V-Ru-Ir compound VRu2Ir [P1, triclinic]
functional: r2SCAN
mean interband ε2 from 800 to 2500 nm: 76

Ag-Zn compound Ag2Zn [I4/mmm, tetragonal]
functional: r2SCAN
mean interband ε2 from 800 to 2500 nm: 13

Hf-Cd-In compound HfCd2In [P4/mmm, tetragonal]
functional: r2SCAN
mean interband ε2 from 800 to 2500 nm: 18

cubic Laves phase EuAl2
functional: r2SCAN
mean interband ε2 from 800 to 2500 nm: 44

niobium arsenide [Cmcm, orthorhombic]
functional: r2SCAN
mean interband ε2 from 800 to 2500 nm: 37

NiPS [Pmn2_1, orthorhombic]
functional: r2SCAN
mean interband ε2 from 800 to 2500 nm: 25

AgAu4 [Immm]
functional: r2SCAN
mean interband ε2 from 800 to 2500 nm: 11

lanthanum magnesium rhodium germanide (La2MgRh4Ge3) [P-4m2, tetragonal]
functional: r2SCAN
mean interband ε2 from 800 to 2500 nm: 32

barium indium tin arsenide (Ba2In2Sn2As) [C2/m, monoclinic]
functional: r2SCAN
mean interband ε2 from 800 to 2500 nm: 22

vanadium manganese silicide (VMn5Si2) [R-3m, rhombohedral]
functional: r2SCAN
mean interband ε2 from 800 to 2500 nm: 22

calcium cobalt silicide (CaCoSi3) [Cmmm, orthorhombic]
functional: r2SCAN
mean interband ε2 from 800 to 2500 nm: 24

lanthanum rhodium iodide (La4Rh2I) [R-3m, rhombohedral]
functional: r²SCAN+rVV10
mean interband ε2 from 800 to 2500 nm: 26